Calculated properties

Q: What does DFT (r2SCAN) give for La₄RhPtAu₂ (space group #10)?
A: The N_5d(EF) of La in states/(eV·La atom) is 0.59, the N_4f(EF) of La in states/(eV·La atom) is 0.078, the N_4d(EF) of Rh in states/(eV·Rh atom) is 0.084, the N_5d(EF) of Pt in states/(eV·Pt atom) is 0.055 and the N_5d(EF) of Au in states/(eV·Au atom) is 0.029.

Q: What does DFT (r2SCAN) give for Mn₄Rh₂As₃ (space group #38)?
A: The bulk modulus B is 112 GPa.